r2SCAN predicts that W2RhPt5 [Amm2] has a Rh-site field-gradient asymmetry parameter of 0.67.
r²SCAN with spin–orbit coupling predicts that Rh₉Fe₂Mn [P4/mmm] has a MAE/V of -0.89 MJ/m³ and a magnetocrystalline anisotropy energy of -0.30 meV per magnetic atom.
r²SCAN+rVV10 predicts that NH₄F·NH₃ [Pca2₁] has a one-dimensional rms displacement of N atoms at 298 K of 0.189 Å, a one-dimensional rms displacement of H atoms at 298 K of 0.225 Å and a one-dimensional rms displacement of F atoms at 298 K of 0.179 Å.
r²SCAN with spin–orbit coupling predicts that CuPt₃Fe [C2/c] has an orbital moment per Fe atom for M ∥ [1 0 −0.37] of 0.069 μ_B, an orbital moment per Cu atom for M ∥ [1 0 −0.37] of 0.001 μ_B, an orbital moment per Fe atom for M ∥ [0.59 0 1] of 0.039 μ_B and an orbital moment per Cu atom for M ∥ [0.59 0 1] of -0.006 μ_B.